triclinic CoVWN$_{4}$ (space group P1) | r2SCAN | magnetic moment 0.2 μB per atom
Zr3Pt2 (space group I4/mmm) | r2SCAN | magnetic moment 0.0 μB per atom
MgAuInSe2 (space group I4/mmm) | r2SCAN+rVV10 | magnetic moment 0.0 μB per atom
monoclinic HfRuTaO$_{7}$ (space group P2$_{1}$/c) | r2SCAN+rVV10 | magnetic moment 0.0 μB per atom
Er2MnAl3 (space group R-3m) | r2SCAN (remark: 4f moments left out) | magnetic moment 0.6 μB per atom
hexagonal TiTa$_{4}$C$_{4}$As (space group P6$_{3}$/mmc) | r2SCAN | magnetic moment 0.0 μB per atom
rhombohedral Sn$_{3}$P$_{2}$ (space group R-3m) | rev-vdW-DF2 | magnetic moment 0.0 μB per atom
Sr3Lu2O6 (space group C2/m) | r2SCAN | magnetic moment 0.0 μB per atom
monoclinic TiVO$_{4}$(NO$_{3}$) (space group P2$_{1}$/c) | r2SCAN+rVV10 | magnetic moment 0.0 μB per atom
orthorhombic DyMn$_{3}$Co$_{2}$ (space group Cmmm) | r2SCAN (remark: 4f moments left out) | magnetic moment 0.8 μB per atom
Ag2MgO2 (space group Ibam) | r2SCAN | magnetic moment 0.0 μB per atom
trigonal SnW$_{2}$Se$_{6}$ (space group P312) | r2SCAN+rVV10 | magnetic moment 0.0 μB per atom
BeNiO2 (space group P2/m) | HSE06 | magnetic moment 0.0 μB per atom
orthorhombic PtAu$_{2}$ZrO$_{5}$ (space group Pnma) | r2SCAN+rVV10 | magnetic moment 0.0 μB per atom
monoclinic Bi$_{2}$Mg$_{10}$Te$_{7}$ (space group P2$_{1}$) | r2SCAN+rVV10 | magnetic moment 0.0 μB per atom
MgFe2(CO3)4 (space group P-1) | r2SCAN+U | magnetic moment 0.0 μB per atom
orthorhombic ScFeAl (space group Imma) | r2SCAN | magnetic moment 0.5 μB per atom
monoclinic Fe$_{2}$BP (space group P2$_{1}$) | r2SCAN | magnetic moment 0.0 μB per atom
trigonal Ti$_{3}$Nb$_{2}$Sb (space group P321) | r2SCAN | magnetic moment 0.0 μB per atom
MoH2F8 (space group Cmc21) | r2SCAN+rVV10 | magnetic moment 0.0 μB per atom
orthorhombic HfW$_{2}$O$_{5}$ (space group Cmcm) | r2SCAN+U | magnetic moment 0.0 μB per atom
monoclinic CaSi$_{2}$Sb (space group P2$_{1}$/m) | r2SCAN | magnetic moment 0.0 μB per atom
monoclinic ZnAuF$_{3}$ (space group P2$_{1}$/c) | r2SCAN (remark: the magnetic order is undecided) | magnetic moment 0.1 μB per atom
cubic AgSn$_{4}$As$_{3}$ (space group P-43m) | r2SCAN+rVV10 | magnetic moment 0.0 μB per atom